First-principles data

Compound	Symmetry	System	Functional	Remark	Result
the gas-phase silylation RhCl(PF3)2 + SiHCl3 → Rh(SiCl3)(PF3)2 + HCl	-	-	PBE0-D3(BJ)//ωB97X-D3(BJ)	not checked against measurements	transition-state enthalpy at 298 K (relative to the separated reactants, singlet path, step 2 of 2) -20.0 kJ/mol
hydroxyl-covered monoclinic HfO2(-111) with OH densities of 2.3 nm⁻² (terminal) and 2.3 nm⁻² (bridging)	-	surface Hf atom (bonded to 6 O, and to Cl of the adsorbate; 1.6 Å below the adsorbate-free surface's top heavy atom) beside intact adsorbed HfCp2Cl2, coverage 0.76 × 10¹⁴ cm⁻²	r²SCAN ΔSCF on r²SCAN+rVV10 geometries	its lab check passed, but had no case like this; less sure for a transition metal in a compound	core-level Hf 4f7/2 binding-energy shift (relative to the substrate's own line) 0.15 eV; initial-state part of the Hf 4f7/2 shift (relative to the substrate's own line) 0.13 eV; final-state (screening) part of the Hf 4f7/2 shift (relative to the substrate's own line) 0.02 eV
wurtzite Al0.67Sc0.33N(0001) capacitor with short-circuited Pt(111) electrodes	-	8 cation planes thick, ordered alloy with zigzag chains of the rarer cation, fcc Pt strained to fit the film, abrupt single-domain model, with W in place of the metal of the electrode's first plane at its top interface, polarized toward the top interface, planes counted from the interface that the polarization points away from	r²SCAN+rVV10	not checked against measurements; an electrode reconstructed	out-of-plane polar cation-anion offset in cation plane 1 0.43 Å; out-of-plane polar cation-anion offset in cation plane 2 0.50 Å; out-of-plane polar cation-anion offset in cation plane 3 0.50 Å; out-of-plane polar cation-anion offset in cation plane 4 0.49 Å; out-of-plane polar cation-anion offset in cation plane 5 0.50 Å; out-of-plane polar cation-anion offset in cation plane 6 0.49 Å
B-doped silica glass with B/Si = 4/15 (simulated as Si30B8O72)	-	one CO2 molecule, at rest in the lowest-energy site of one cell, centered 3.32 Å from the nearest atom of the pristine glass, shortest O–O contact 3.08 Å	r²SCAN+rVV10	the glass is a bond-switching model	Bader charge of the molecule -0.01 e; longest bond length in the molecule 1.170 Å; largest displacement of an atom of the glass 0.09 Å; strain energy of the glass 0.01 eV
cubic diamond (C)	-	N-Al pair (NC–AlC), charge +1, spin 1/2, about Cs symmetry, nucleus: C with 3 C at 1.49 to 1.51 Å and 1 Al at 1.79 Å, with the most spin, mean of 2 alike	DD-PBE0 on HSE06 geometries	probably depends on the cell's size	isotropic ¹³C hyperfine coupling a 17.4 MHz; axial ¹³C hyperfine coupling b (A∥ = a + 2b) 19.3 MHz; net spin on the atom (in its Voronoi cell) 0.151 electrons
monoclinic ZrO2	#14	Nb-Cl pair (NbZr–ClO), charge -2, on the O site with 3 Zr at 2.05 to 2.16 Å, atom: Nb with 5 O at 2.03 to 2.25 Å, 1 Cl at 2.46 Å and 1 Zr at 2.74 Å, part of the defect	HSE06 ΔSCF on r²SCAN geometries	such values missed their lab check, which had only other elements	core-level Nb 3d binding-energy shift (relative to Nb on Zr's site at charge +1) -5.63 eV
the reaction CH2CO* → CH2C* + O* on Rh(100)	-	-	optB88-vdW//rev-vdW-DF2	not checked against measurements	reaction energy (each species adsorbed separately) 0.11 eV
α-cristobalite SiO2(101) with 4.9 Q³ silanols/nm²	-	O atom (in ClCrO2; bonded to Cr; accepting an H bond from O; one of 2 alike) of the adsorbed product of the step O-H* + CrO2Cl2 → O-CrO2Cl* + HCl, coverage 0.61 × 10¹⁴ cm⁻²	PBEsol ΔSCF on r²SCAN+rVV10 geometries	its lab check passed, but had no case like this; the product may have lower forms; less sure, as electrons probably drifted into a level that the hole pulls down	core-level O 1s binding energy (from the vacuum level of the adsorbate-free surface, calibrated to one measured line) 537.85 eV; core-level O 1s binding-energy shift (relative to the substrate's own line) -0.09 eV
surface obtained by adding 1.2 Cl atoms per nm² to bare Mo(110)	-	recoil ejection of Cl from the surface, single recoil event of 4.639 eV, outermost Cl knocked outward at 0° to the surface normal, 3 Cl-Mo bonds to the substrate, 0.84 nm² supercell at 0 K	r²SCAN molecular dynamics	-	greatest force pulling the Cl back 2.03 eV/Å; rise of the Cl at the greatest force 0.69 Å; angle of its flight from the normal (as the Cl comes clear) 4 degrees; kinetic energy of its lateral motion (as the Cl comes clear) 0.00 eV; kinetic energy of the slab (as the Cl comes clear) 0.07 eV; largest displacement in the slab (as the Cl comes clear) 0.16 Å
layered hexagonal (held flat) GaN with Sb on 16.7% of the cation sites	-	stress-free, one quasi-random Ga40Sb8N48 cell	HSE06 on r²SCAN+rVV10 geometries	this method missed its lab check	theoretical band gap (counting any defect levels) 1.13 eV
Ca-doped, O-deficient Pca2_1 HfO2 with Ca on 3.12% of cation sites and O vacancies on 1.56% (charge-compensating) plus 3.12% (uncompensated) of the O sites	-	no applied stress, random alloy modelled by one Hf31CaO61 SQS, single-domain, axis convention: 1 the longest axis, 3 parallel to P on the fluorite-referenced branch	HSE06	not checked against measurements	elastic constant C11 353 GPa; elastic constant C22 391 GPa; elastic constant C33 387 GPa; elastic constant C23 129 GPa; elastic constant C13 106 GPa; elastic constant C12 138 GPa
W at the Mo(110)/bilayer graphene coincidence interface	-	Mo-site substitution (most open site), one solute atom every 1.12 nm², 16:22 lattice match of surface cells, rotated 6.2°, graphene under -0.1% and -2.6% strain	r²SCAN+rVV10	not checked against measurements; an idealized interface, with no sites tried inside the graphene	segregation energy from a substitutional site in bulk Mo (negative if bound) 0.28 eV
reaction HfHCp(NH)* → HfCp(NH)* + H* on Hf/N-terminated HfN(100)	-	-	r²SCAN+rVV10//rev-vdW-DF2	this method puts whole depositions too far uphill	reaction energy (each species adsorbed separately) 0.64 eV
a single Ti adatom on Zn(0001)	-	-	transition-state theory on PBEsol with r²SCAN+rVV10's prefactor	the same calculation in r2SCAN+rVV10 missed its lab check on barriers; functionals disagree on its spin	rate per path of hopping in the easiest direction (25 °C) 97 s⁻¹; rate per path of hopping in the easiest direction (100 °C) 15000 s⁻¹; rate per path of hopping in the easiest direction (250 °C) 4.6e+06 s⁻¹; rate per path of hopping in the easiest direction (400 °C) 1.1e+08 s⁻¹
gaseous VH(NHMe)3	-	name: hydridotris(methylamido)vanadium	G0W0@ωB97X-D3(BJ)//ωB97X-D3(BJ)	not checked against measurements	binding energy of occupied level 1 (counted from the highest, with levels of like energy grouped) 7.7 eV; binding energy of occupied level 2 (counted from the highest, with levels of like energy grouped) 8.5 eV; binding energy of occupied level 3 (counted from the highest, with levels of like energy grouped) 8.9 eV; binding energy of occupied level 4 (counted from the highest, with levels of like energy grouped) 9.1 eV; binding energy of occupied level 5 (counted from the highest, with levels of like energy grouped) 9.5 eV; binding energy of occupied level 6 (counted from the highest, with levels of like energy grouped) 9.8 eV
a-In-Zn-O (cation ratio In:Zn = 1:5)	-	O atom (bonded to 1 In and 3 Zn; to 1 In and 2 Zn without the defect; 2.95 Å from the defect) at an O vacancy holding two H (charge 0; as two H on metals; the missing O was bonded to 4 Zn; nearest metals Zn at 1.9 Å, Zn at 1.9 Å, Zn at 2.3 Å, Zn at 2.4 Å and Zn at 3.1 Å)	HSE06 on r²SCAN geometries	such values missed their lab check; a learned potential made the glass	quadrupole coupling C_Q of ¹⁷O 3.99 MHz
N-terminated ε-TaN(10-11) with one Ta atom 3.7 Å below the surface replaced by Sc	-	-	r²SCAN+rVV10 on rescaled rev-vdW-DF2 geometries	the same calculation in rev-vdW-DF2 missed its lab check on pure metals	substitution energy (Sc taken from solid Sc, Ta returned to solid Ta) -1.27 eV
AlN(10-10) with one NH2 on each surface Al atom and one H on each surface N atom	-	Zn atom (in C2H5Zn; bonded to C, and to 2 N of the surface) of the adsorbed product of the step N-H* + ZnEt2 → N-ZnEt* + C2H6, coverage 1.08 × 10¹⁴ cm⁻²	HSE06 ΔSCF on r²SCAN+rVV10 geometries	its lab check passed, but had no case like this; its calibration, in a metal, may not carry over; the product may have lower forms	core-level Zn 2p3/2 binding energy (from the vacuum level of the adsorbate-free surface, calibrated to one measured line) 1026.13 eV
zinc blende ZnSe	-	N-Al pair (NSe–AlZn), charge 0, C3v symmetry, local vibrational mode: the 3rd highest of 4	r2SCAN	-	share of the mode's kinetic energy (on a Se 2.49 Å from the defect's Al, the 2nd highest in share of 3 such) 0.03; share of the mode's kinetic energy (on a Se 2.49 Å from the defect's Al, the 3rd highest in share of 3 such) 0.03; angle of the motion from a ⟨111⟩ direction (for the defect's Al) 0 degrees
gas-phase reaction SiClI3 + HI → SiI4 + HCl	-	-	transition-state theory with Eckart tunneling on ωB97M-V//ωB97X-D3(BJ)	this method missed its lab check on rates	log10 of the reaction probability per collision (100 °C, high-pressure limit) -29.6; log10 of the reaction probability per collision (200 °C, high-pressure limit) -24.2; log10 of the reaction probability per collision (300 °C, high-pressure limit) -20.7; log10 of the reaction probability per collision (400 °C, high-pressure limit) -18.2
bare wurtzite ZnO(10-10) surface	-	C atom (in C3H7O; bonded to 3 H and C; one of 2 alike) of the adsorbed product of the step Ti(OiPr)4 → Ti(OiPr)3* + OiPr*, coverage 0.75 × 10¹⁴ cm⁻²	r²SCAN ΔSCF on r²SCAN+rVV10 geometries	its lab check passed, but had no case like this; the product may have lower forms	core-level C 1s binding energy (from the vacuum level of the adsorbate-free surface, calibrated to one measured line) 289.84 eV
the product complex of the gas-phase ligand exchange Ir(Me-amd)(CO)2 + Zn(C2H5)2 → Ir(C2H5)(CO)2 + Zn(Me-amd)(C2H5)	-	singlet; Me-amd: N,N'-dimethylacetamidinate	ωB97X-D3(BJ)	-	Zn-N distance (bond that the reaction forms) 1.97 Å; Zn-N Mayer bond order (bond that the reaction forms) 0.69
H-occupied O vacancy in amorphous In-Mg oxide with In:Mg = 5:1	-	site-averaged	DD-PBE0	a learned potential made the glass; not checked against measurements	reaction energy per H of filling the vacancy from H2 gas (negative if favourable) (charge 0 when empty and +1 when filled, Fermi level at the conduction band minimum) -0.32 eV; reaction energy per H of filling the vacancy from H2 gas (negative if favourable) (charge +2 when empty and +1 when filled, Fermi level at the conduction band minimum) -0.30 eV
bilayer of a-HfO2 on top of a-Al2O3	-	Hf atom (bonded to 6 O at 2.00 to 2.23 Å; 2.7 Å from the defect's centre; 3.3 Å into the amorphous HfO2 from the interface) at an O vacancy (charge +2; 5.1 Å into the amorphous HfO2 from the interface) in a stack	HSE06	one small model of the interface; includes a wider rearrangement of the stack	intrinsic-atomic-orbital (IAO) charge of Hf (ground state) 1.53 e